Calculated properties

- Mn2SrP2 [P-3m1, trigonal]: r2SCAN (remark: doubtful: it relaxed to a cell whose proportions differ from the given one's by over 8%; without LO-TO splitting) highest zone-center phonon frequency 274 cm-1
- SnSi3Ge6 [Cm, monoclinic]: GFN1-xTB (tight binding) (remark: without LO-TO splitting) highest zone-center phonon frequency 348 cm-1
- WTiZrSi6 [P2, monoclinic]: PET-OMAD-S (machine-learned potential) (remark: without LO-TO splitting) highest zone-center phonon frequency 391 cm-1
- ZnCd5Se6 [P3m1, trigonal]: PBEsol (remark: without LO-TO splitting) highest zone-center phonon frequency 222 cm-1